crystal, case, method, remark, average initial-state O 1s BE shift vs. the same atoms in the defect-free cell [eV]
"a-InGaZnO₄ (low density, 5.24 g/cc)", "19 non-hydroxyl O atoms (those within 4 Å of the defect) at an O vacancy holding two H (charge +2; as one H on metal and a hydroxyl; the missing O was bonded to 2 Ga and 2 Zn; nearest metals Ga at 1.8 Å, Ga at 1.9 Å, Zn at 2.6 Å, Zn at 3.4 Å and Zn at 3.6 Å)", r2SCAN meta-GGA, "not checked against measurements; a learned potential made the glass; includes a lasting rearrangement of the glass; without the cell's charged background, about 0.2 eV higher per unit of positive charge", 0.05